Computed values

With HSE06 on r2SCAN geometries, we obtain for an Zn atom inserted into amorphous Ga₂O₃ (in charge state +2, EF = (E_VBM + E_CBM)/2, averaged over the most favourable site per cell) (remark: not checked against measurements; a learned potential made the glass) a solution energy with a gas-phase Zn atom as reference of -3.94 eV.

With rev-vdW-DF2, we obtain for the SiBr₂I adsorbate on a Sc/Si-terminated ScSi(010) slab (bulk axes c < a < b) (remark: this method missed its lab check; some starts fell apart, so it may be short-lived) a reaction energy of formation from gaseous HBr, SiH₄, HI and H₂ of -5.03 eV.

Calculations on Cu on Si's site near the interface of pseudomorphic Si0.75Ge0.25 on Si(001) (2.0 Å into the Si from interface 1, at a site bonded to 4 Si) with r²SCAN (remark: one site in one model; one charge is only metastable) yield a (+1/0) charge transition level above the VBM of Si₀.₇₅Ge₀.₂₅ of -0.14 eV.

Calculations on the first transition state in the aqueous cleavage of the Si-Si bond of SiH3-SiH3 (a cluster model of silicon) by HF2⁻ (2 further explicit waters, etchant at 1 mol/L, associative path; at this point: Si-F forms) with B3LYP-D4/C-PCM yield a length of the Si–Si bond to the leaving group of 2.347 Å, an imaginary frequency magnitude of 79 cm-1, an incipient Si–F bond length of 2.082 Å and an attack angle relative to the bond to the leaving group of 85 deg.

Calculations on a vanadium-on-silicon substitution complexed with antisite silicon on the carbon sublattice in 4H-SiC (most stable geometry for each charge state) with DD-r2SCAN (remark: not checked against measurements) yield a (+/0) level relative to the valence band maximum of 1.51 eV, a pressure coefficient of the (+1/0) charge transition level with respect to the valence band edge of 11 meV/GPa and a pressure coefficient of the (+1/0) transition level relative to the conduction band, as depth below the CBM of -8 meV/GPa.

With GGA-PBEsol, we obtain for a manganese-on-aluminum substitution (MnAl) in zincblende AlSb (q = -1, 5 unpaired spins) (remark: its small supercell probably lowers the symmetry) a manganese–antimony distance for the 4 closest antimony neighbors of 2.65 Å and a Mn–Sb stretching force constant for the 4 nearest Sb neighbors of 4.9 eV/Å².

With LAK ΔSCF on r2SCAN geometries, we obtain for a Ga atom (with a share of the trapped electrons; neighbours O at 1.89, 1.91, 2.08 and 2.08 Å; nearest metal In at 2.66 Å; 1.85 Å from the defect) at an O vacancy (charge 0; the missing O was bonded to 1 In and 2 Ga; nearest metals In at 1.8 Å, Ga at 1.8 Å, Ga at 2.7 Å, Ga at 3.0 Å and In at 3.6 Å) in a-InGaO (In:Ga = 2:1) (remark: not checked against measurements; a learned potential made the glass; the structure isn't a minimum in HSE06; it may ionize in a larger cell) a core-electron binding energy shift ΔCEBE of Ga 2p from the Ga mean in the defect-free film of -0.65 eV.

Calculations on an O atom (bonded to 4 Zn; 2.69 Å from the defect) at an O vacancy with one H 2.6 Å away (charge -1; as H on metal; the missing O was bonded to 4 Zn; the metals nearest to the vacant site are Zn at 1.5 Å, Zn at 1.6 Å, Zn at 1.8 Å, Zn at 2.1 Å and Zn at 3.5 Å) in a-GaZnO (Ga:Zn = 1:2) with r²SCAN (remark: not checked against measurements; a learned potential made the glass; metals trap two of the electrons, and in HSE06 such forms are almost never as stable as charge +1; without the cell's charged background, about 0.2 eV higher per unit of positive charge; with the core hole its sign may differ) yield an initial-state O 1s core-level binding energy shift relative to the O average in the defect-free film of -0.07 eV and an initial-state oxygen 1s core-electron binding energy minus that of the same atom without the defect of -0.32 eV.

With HSE06 ΔSCF on r2SCAN+rVV10 geometries, we obtain for a C atom (in CH3; bonded to 3 H, and to O of the surface) of reacted AlMe2Cl (split into CH3AlCl (on Cu and O) and CH3O (with O from the slab, with no bond to the surface)) on bare Cu2O(111) (coverage 0.81 per nm²) (remark: its lab check passed, but had no case like this; another termination may be more stable; the surface is metastable, as it has a lower form; other products may be lower; less sure, as electrons probably drifted into a level that the hole pulls down) a C 1s core-level binding energy (CLBE, from the surface's pre-adsorption vacuum level, aligned to one measured peak) of 291.79 eV.

Calculations on bromine in an interstitial position (Brᵢ) in HfN (No. 225) (host N forced off its site and replaced there by Br, exposed to 1 bar Br₂ gas, compound formation suppressed) with r²SCAN (remark: not checked against measurements; the small cell strains the interstitial, raising its energy) yield a common logarithm of the equilibrium Br-to-host atom ratio in solid solution at 100 °C of -140.8, a common logarithm of the equilibrium Br-to-host atom ratio in solid solution at 400 °C of -80.1 and a common logarithm of the equilibrium Br-to-host atom ratio in solid solution at 800 °C of -51.9.

With LC-ωPBE-D3(BJ)/SMD//B3LYP-D4 with no outer waters, we obtain for the aqueous conversion of [Mn(C2H5O7P2)(H2O)4]⁻ (octahedral, sextet, ligand bound by 2 phosphoryl O, protonated at alcohol O and phosphoryl O) to [Mn(C2H5O7P2)(H2O)3]⁻ (octahedral, sextet, ligand bound by 3 phosphoryl O, protonated at alcohol O and phosphoryl O) (balanced by liquid water; ligand, in any protonation state: 1-hydroxyethane-1,1-diphosphonate) (remark: not checked against measurements) a standard-state Gibbs free energy change (25 °C) of -4.7 kJ mol⁻¹.

With r2SCAN+rVV10, we obtain for a single osmium atom on the (101̄0) face of ruthenium (remark: this method missed its lab check on barriers; functionals disagree on its spin; the slab's magnetism may be an artefact) an adatom migration barrier for hopping in the most favorable direction of 0.626 eV and an Ea for hopping along the second-fastest diffusion direction of 1.362 eV.

With HSE06, we obtain for an antimony-on-zirconium substitution (SbZr) in monoclinic ZrO₂ (No. 14) (M_tot = 1 μ_B at q = 0, M_tot = 0 μ_B at q = -1) (remark: one charge is never the lowest (negative U); such values missed their lab check) an energy released on relaxing charge state 0 from the equilibrium geometry of charge state -1 to its own of 1.11 eV, a Huang–Rhys factor S for relaxation in charge state 0 from the geometry of charge state -1 of 23, an effective phonon frequency ħΩ for charge state 0 in the 0/-1 configuration coordinate diagram of 41 meV, an energy released on relaxing charge state -1 from the equilibrium geometry of charge state 0 to its own of 1.18 eV, a Huang–Rhys factor S for relaxation in charge state -1 from the geometry of charge state 0 of 26 and an effective phonon frequency ħΩ for charge state -1 in the 0/-1 configuration coordinate diagram of 39 meV.

Calculations on an O atom (bonded to 1 In, 1 Ga and 1 Zn; 3.28 Å from the defect) at an O vacancy holding one H (charge -1; as H on metal; the missing O was bonded to 1 In, 1 Ga and 2 Zn; nearest metals Ga at 1.7 Å, Zn at 1.9 Å, Zn at 1.9 Å, In at 2.6 Å and Ga at 3.2 Å) in amorphous oxide with a metal composition of In:Ga:Zn = 4:2:3 with HSE06 on r2SCAN geometries (remark: such values missed their lab check; a learned potential made the glass; metals trap two of the electrons, and in HSE06 such forms are almost never as stable as charge +1) yield a ¹⁷O quadrupolar coupling constant C_Q of 6.26 MHz.

With HSE06, we obtain for chlorine in an interstitial position (Clᵢ) in zircon (ZrSiO₄) (atoms exchanged with reservoirs of the pure elements) (remark: a lower state may be missing; not checked against measurements) an energy of formation for net charge -2 with the electron chemical potential at the VBM of 14.81 eV.

With DD-RSH-CAM, we obtain for manganese in an interstitial position (Mnᵢ) in γ-InSe (No. 160) a shortest Mn–Se bond length, q = +2 of 2.75 Å and a shortest Mn–Se bond length, q = 0 of 2.51 Å.

With PBEsol at r2SCAN's lattice, we obtain for F on O's site next to interstitial H in cubic Y2O3 (Ia-3) (charge 0, C1 symmetry, local vibrational mode: the 3rd highest of 3) a harmonic wavenumber for a supercell of 80 lattice sites with single-k-point sampling of 942 cm-1.

Calculations on an O atom (bonded to 1 In, 1 Ga and 2 Zn; 3.63 Å from the defect) at an O vacancy (charge 0; the missing O was bonded to 1 In and 3 Zn; nearest metals In at 1.4 Å, Zn at 1.9 Å, Zn at 2.0 Å, Zn at 2.2 Å and Zn at 3.2 Å) in amorphous oxide with a metal composition of In:Ga:Zn = 2:1:3 with LAK on r2SCAN geometries (remark: such values missed their lab check; a learned potential made the glass) yield a ¹⁷O quadrupolar coupling constant C_Q of -2.12 MHz.

Calculations on the gas-phase protolysis Ir(CH2CHCHCH2)Cp + HCl → Ir(CH2CHCHCH2)Cl + CpH with transition-state theory with Eckart tunneling on PBE0-D3(BJ)//ωB97X-D3(BJ) (remark: the same calculation in ωB97M-V missed its lab check on rates) yield a log10 k_HPL at 100 °C (k in cm³/molecule/s) of -27.5, a log10 k_HPL at 200 °C (k in cm³/molecule/s) of -24.3, a log10 k_HPL at 300 °C (k in cm³/molecule/s) of -22.3 and a log10 k_HPL at 400 °C (k in cm³/molecule/s) of -20.8.

Calculations on polar orthorhombic (Pca21) Hf0.5Zr0.5O2 with Sc on 6.25% of the cation sites and H on 3.12% of the anion sites (stress-free, one quasi-random Hf15Zr15Sc2O62H2 cell, uniform polarization reversal with oxygen crossing the cation planes, through Pbcm) with r²SCAN (remark: not checked against measurements) yield a ferroelectric switching energy barrier of 152.3 meV per formula unit, an end-point energy difference of the switching path (final minus initial) at fixed dopant arrangement of 1.4 meV per formula unit and a Psp (half the switching charge along c) of 67.2 μC cm⁻².

Calculations on an O atom (bonded to 2 In and 1 Ga; 3.97 Å from the defect) at an O vacancy holding two H (charge 0; as two H on metals; the missing O was bonded to 3 In; nearest metals In at 1.9 Å, In at 2.1 Å, In at 2.3 Å, In at 3.1 Å and Ga at 3.4 Å) in amorphous In-Ga-Zn oxide (In:Ga:Zn = 2:1:1) with HSE06 on r2SCAN geometries (remark: such values missed their lab check; a learned potential made the glass; the sign means little, as η is near 1) yield a ¹⁷O quadrupolar coupling constant C_Q of 4.08 MHz.

Calculations on the reaction Al(iPr-amd)(CH3)* → Al(CH3)* + iPr-amd* on Co(0001) (iPr-amd: N,N'-diisopropylacetamidinate) with rev-vdW-DF2 (remark: this method missed its lab check) yield an activation energy from the adsorbed reactant of 0.50 eV.

With PBEsol on r2SCAN geometries, we obtain for molybdenum diffusing by the vacancy mechanism in AuAl₂ (No. 225) (occupying the Al lattice site, associated with a missing Al atom) (remark: not checked against measurements; activation energies built on it missed their lab check) a highest saddle-point energy for solute jumps, relative to the most stable solute–vacancy pair of 2.42 eV.

Calculations on a shorted metal-ferroelectric-metal structure of Pca2_1 HfO₂(001) with Mo(110) as top and bottom electrodes (8 cation planes thick, bcc Mo strained to fit the film, abrupt single-domain model, polarization counted from cubic fluorite, with 1 O added for each outermost cation at its top interface, polarized toward the top interface) with TASK on r2SCAN+rVV10 geometries (remark: not checked against measurements) yield an electron barrier shift ΔΦe at the upper interface (nonstoichiometric minus stoichiometric) of -0.48 eV.